Compound & Symmetry & System & Theory & Remark & Average DOS within approximately ±0.2 eV of the Fermi level [states/eV per atom] \\
\hline
trigonal Ag₂PtMg₆ & P-3m1 & (10-10) slab, slab thickness = 16.2 Å & HISS & doubtful: the cells may differ in a second way, such as a distortion that only some of them made, so their differences needn't come from the stated change & 0.335 \\
tetragonal Al₂PdZr₂ & P4/mbm & (100) slab, slab thickness = 12.9 Å & HSE12 & - & 0.204 \\
tetragonal ZnAu₄Mg₃ & P4/mmm & (110) slab, slab thickness = 4.6 Å & HSE06 hybrid DFT & - & 0.332 \\
MgHfZrPd & P4mm & (110) surface, 6.9 Å film & r2SCAN meta-GGA & - & 0.915 \\